Simulation summary

Formula & Symmetry & Functional & Result \\
\hline
monoclinic LiCeO$_2$ & P2$_1$/c, No. 14 & r2SCAN+U & electric field gradient V$_{zz}$ at Li -0.106 ×10²¹ V/m²; EFG asymmetry (Li) 0.89; size of the Li NMR quadrupolar coupling C$_Q$ 0.103 MHz; highest ν$_{NQR}$(Li) 0.058 MHz \\
triclinic PuTiF$_6$ & P$\bar{1}$, No. 2 & r2SCAN+U & computed band gap 1.10 eV \\